{"formula": "BaInTaO5", "sg": "C2/c", "xc": "HSE06", "closest atom–atom distance [Å]": 1.978}
{"formula": "HfTiS4", "sg": "P21", "case": "(100) surface, 5.8 Å film", "xc": "HSE12", "theoretical E_g (direct) [eV]": 1.111}